First-principles data

According to HSE06 on r²SCAN geometries, an O atom (neighbours In at 2.06 Å (which has 5 O), In at 2.08 Å (5 O), In at 2.11 Å (5 O); 2.65 Å from the defect) at interstitial H (charge 0; as H on metal; nearest metals In at 2.1 Å, In at 2.7 Å, In at 2.8 Å, Zn at 3.0 Å and In at 3.4 Å) in low-density a-InGaZnO₄ model with ρ = 5.53 g·cm⁻³ (remark: a learned potential made the glass; this form is never the stable one in HSE06) has an oxygen-17 isotropic hyperfine coupling (HFC) of -2.9 MHz, a principal ¹⁷O hyperfine coupling constant of smallest magnitude of 1.4 MHz, an intermediate-magnitude principal value of the ¹⁷O hyperfine tensor of 1.4 MHz and a principal ¹⁷O hyperfine coupling constant of largest magnitude of -11.5 MHz.